Computed values

alpha-quartz SiO2 (P3221), Al on Si's site next to Zr on Si's site, charge 0, spin 1/2, about C1 symmetry, nucleus: O with 2 Si at 1.61 to 1.62 Å, 4.75 Å from the atom with the most spin / hybrid DFT (HSE06) (remark: HSE06, which gave the structure, may spread the hole too far) / isotropic ¹⁷O hyperfine constant A_iso: -0.24 MHz / A_dip(¹⁷O) (A∥ = A_iso + 2A_dip): -3.84 MHz / ¹⁷O quadrupolar coupling constant CQ: -5.07 MHz / EFG asymmetry (Vxx − Vyy)/Vzz: 0.36 / local spin population from Voronoi analysis: 0.020 electrons / site-projected net spin of p character (PAW sphere): 0.019 electrons
sapphire (Al2O3), N_O, spin magnetic moments of 1 and 0 μB in charge states 0 and -1, respectively / HSE06 + one-dimensional multiphonon theory (remark: from an extrapolated curve; other routes probably dominate; such values missed their lab check badly, and real capture can be far faster) / direct non-radiative multiphonon capture cross-section for holes at 300 K, defect initially in charge state -1: 4.1e-18 cm² / direct non-radiative multiphonon capture cross-section for holes at 150 K, defect initially in charge state -1: 5.5e-18 cm² / direct non-radiative multiphonon capture cross-section for holes at 450 K, defect initially in charge state -1: 5.6e-18 cm² / direct multiphonon rate coefficient for hole capture at T = 300 K into the defect with initial charge q = -1: 3.3e-11 cm³/s / Ea(σp) near 300 K, q = -1 before capture: 0.01 eV
GaN(10-10) with OH singly capping each uppermost Ga and H singly capping each uppermost N, at an adsorbed HCl loading of 8.1 per nm², removal of one surface atom as GaCl3(g), lateral cell area of 0.99 nm² / rev-vdW-DF2//r²SCAN+rVV10 (remark: not checked against measurements; a rebuilt layer, which a real surface needn't reach; an upper bound) / removal energy at the easiest site found, with any ligands taken from the surface: 1.65 eV
beta-Si3N4, H_i–Si_N complex, at the N site with 3 Si neighbors (average distance 1.74 Å), spin moment 1 μB in the +1 charge state and 0 μB in the 0 charge state / hybrid DFT (HSE06) (remark: one charge is never the lowest (negative U); such energies were too low in their lab check) / photon energy of vertical emission on electron capture at charge +1, if radiative: 3.00 eV / E_opt (vertical), electron photoionization to the conduction band from charge 0: 5.57 eV / vertical emission energy for radiative hole capture at charge state 0: 0.20 eV / Franck-Condon photoionization energy for hole release from charge +1: 2.77 eV
antipolar orthorhombic (Pbca) ZrO2 with N on 3.12% of the anion sites and Cl on 3.12% of the anion sites, Zr32O60N2Cl2 supercell, zero stress / DFT-LDA (remark: not checked against measurements) / theoretical band-gap energy (counting any defect levels): 3.3 eV
4H-SiC, O_C–Mg_Si complex, 4H, q = -1, Cs symmetry / PBEsol at r²SCAN's lattice / ⟨d(O–Si)⟩ over 2 Si neighbors of the defect O: 1.777 Å
monoclinic HfO2, Vac_O–Mg_Hf complex, at the O site with 3 Hf neighbors (average distance 2.08 Å), spin moment 0 μB in the +2 charge state and 1 μB in the +1 charge state / DFT (r2SCAN) (remark: one charge is never the lowest (negative U); this method missed its lab check) / (+2/+1) charge transition level above the VBM: 0.18 eV / (+2/+1) charge transition level below the CBM: 4.41 eV
c-Si, Se_Si–Sb_Si complex, ground-state structure at each charge state q / DD-r²SCAN / lowest principal value of the elastic dipole tensor for q = +1, EF = E_VBM (positive = expansive): 6.4 eV / elastic dipole tensor, middle principal component, q = +1, EF at VBM, positive if the defect expands the lattice: 6.4 eV / elastic dipole tensor, max. principal value (q = +1, EF at VBM, > 0 for expansion): 17.2 eV